compound & system & functional & remark & reaction energy (each species adsorbed separately) [eV] \\
\hline
reaction Al(acac)I2* → Al(acac)I* + I* on Al-terminated Ni2Al3(10-11) & acac: acetylacetonate & optB88-vdW//rev-vdW-DF2 & this method puts whole depositions too far uphill & -0.73 \\